Computed values

rhombohedral LiAuF2 (#166) / HSE06 / D_calc: 8.159 g cm⁻³ / mean nearest-neighbour (NN) spacing: 2.041 Å / lattice parameter a: 3.029 Å / unit cell dimension c: 18.59 Å / F-site bond distance averaged over the first neighbor shell: 2.037 Å
monoclinic C6HF5O (#9), uniaxially strained by -2% along [100] / LDA / conduction-band effective mass: 0.98 m_0
tetragonal Na2AgPS4 (#82), in the Na2AgAsS4 lattice / HSE06 / mean nearest-neighbour (NN) spacing: 2.347 Å / average distance from the P site to its 4 nearest neighbors: 2.050 Å
tetragonal Co9ZnGa2 (#123), biaxially strained by -3% in the (001) plane / GGA-PBEsol / lattice parameter a: 3.429 Å / unit cell dimension c: 11.08 Å / D_calc: 9.371 g cm⁻³ / mean nearest-neighbour (NN) spacing: 2.425 Å / minimum first-shell coordination distance d_min of Ga: 2.425 Å / d_max from Ga to its first coordination shell: 2.529 Å
AuCuBr6 (R-3), -1% biaxial strain in the (0001) plane / r²SCAN / lattice parameter a: 6.511 Å / unit cell dimension c: 17.40 Å / D_calc: 5.769 g cm⁻³ / mean nearest-neighbour (NN) spacing: 2.540 Å / minimum first-shell coordination distance d_min of Au: 2.572 Å / d_max from Au to its first coordination shell: 2.572 Å
monoclinic Ag4SiGeS6 (#8), under an applied pressure of 8 GPa / MS1 / conduction-band effective mass: 0.47 m_0
monoclinic CuAg2Sn4 (#12) / r²SCAN / calculated bandgap: 0.00 eV
tetragonal Sr2Mg2SiGe (#99) / r²SCAN / cell volume per atom: 26.0 Å^3/atom
tetragonal MgAl2Se4 (#111), P-42m atomic arrangement / BEEF-vdW / cell volume per atom: 26.1 Å^3/atom
cubic CrMn2 (#227) / MACE-MPA-0 (machine-learned potential) / cell volume per atom: 11.8 Å^3/atom
rhombohedral Nb4Mo2Co7 (#160), biaxially strained by +2.4% in the (0001) plane / MACE-MPA-0 (machine-learned potential) / cell volume per atom: 13.8 Å^3/atom
Hf3Mn5Zn2 (Amm2) / PET-OMat-S (machine-learned potential) / frequency of the lowest Γ-point optical mode (negative values denote imaginary frequencies): 45.95 cm⁻¹
orthorhombic TaW2B4 (#71) / r²SCAN / lattice parameter a: 3.093 Å / unit-cell parameter b: 3.205 Å / unit cell dimension c: 13.88 Å / D_calc: 14.28 g cm⁻³ / mean nearest-neighbour (NN) spacing: 2.047 Å / minimum first-shell coordination distance d_min of B: 1.824 Å
AuAlGeSe4 (I-4), on the lattice of AuAlSiSe4 / MS2 / conduction-band effective mass: 0.16 m_0
In3Ga2P2As3 (Cm) / GGA-PBEsol / E_form: -0.24 eV atom⁻¹
tetragonal Co4Ga3Sn (#123), uniaxial strain ∥ [100]: +1.5%, transverse dimensions constant / MS0 / density of electronic states g(E) within roughly 0.2 eV on either side of the Fermi level: 0.474 states/eV per atom